Calculated properties

Q: What does r²SCAN give for the point defect Se$_\text{As}$ in luzonite-type AlAs$_4$Ga$_3$ (alloy with an ordered atomic arrangement)?
A: The Bader charge of the Se atom in charge state +1 is -1.02 e.